Task: estimate the r2SCAN meta-GGA result for Sn4CuAuCo2 (#164).
Answer: elastic constant C33 204.4 GPa, elastic constant C44 61.18 GPa, Poisson's ratio (Hill average) 0.318, longitudinal speed of sound in a polycrystal 4.279 km/s, transverse speed of sound in a polycrystal 2.210 km/s and elastic Debye temperature 279.0 K